DFT results

Calculations on Nb2Al (I4/mmm) with MACE-MPA-0 (machine-learned potential) yield an E_f of -0.18 eV per atom.
With rVV10, we obtain for Cu2CrS4 (I-42m) an E_f of -0.49 eV per atom.
Calculations on SnTiSiGeO7 (P1) with r²SCAN+rVV10 (remark: doubtful: it includes the strain energy of another functional's geometry) yield an E_f of -2.47 eV per atom.
With PET-OMAD-S (machine-learned potential), we obtain for YRh3P (I4mm) an E_f of -0.95 eV per atom.
With GGA-PBEsol, we obtain for Mn5Ni (P-62m) an E_f of -0.05 eV per atom.
Calculations on HfTa3C4 (Pm-3m) with PET-OMat-S (machine-learned potential) yield an E_f of -0.75 eV per atom.
With r²SCAN+D3(BJ)+SOC, we obtain for TlHSe (P-1) (remark: doubtful: it includes the strain energy of another functional's geometry) an E_f of -0.14 eV per atom.
Calculations on MgCdO2 (R3m) with SevenNet-0 (machine-learned potential) yield an E_f of -1.80 eV per atom.
With PET-OMat-S (machine-learned potential), we obtain for YTiHfIr2 (I-4m2) an E_f of -0.82 eV per atom.
With vdW-DF3-opt2, we obtain for Mo3S3Se2Te (P3m1) an E_f of -0.54 eV per atom.
With mBEEF, we obtain for K4SnPbSe2Te2 (Pm) an E_f of -0.95 eV per atom.
With mBEEF, we obtain for Hf3MoIr2 (Cmmm) an E_f of -0.80 eV per atom.